First-principles data

Compound  Case  Functional  Remark  Energy of mixing from AlN and GaN as such sheets [meV/atom]
AlGaN2  sheet  PET-OMat-S (machine-learned potential)  doubtful: the cell and its end members may not have kept one structure  6.390